monoclinic Ca₅AsP₇ in Cm
functional: GW (G0W0 from r2SCAN)
calculated direct gap Eg,dir: 2.113 eV

tetragonal LiCdPSe₄ in I4̄
functional: DD-RSH-CAM
calculated direct gap Eg,dir: 3.684 eV

wurtzite aluminum arsenide in P6₃mc, -3.6% axial strain in the [0001] direction
functional: DD-PBE0
calculated direct gap Eg,dir: 1.869 eV
experiment: unstrained AlAs (phase not stated): smallest direct gap = 3.13 eV (4 K)

rhombohedral SrBaAsCl in R3m
functional: DD-r2SCANH
calculated direct gap Eg,dir: 2.434 eV